Calculated properties

L12 TiPt₃ (#221), barium-on-titanium substitution, sublattice concentration 1/8 by HSE06 (remark: doubtful) → substitution energy 3.39 eV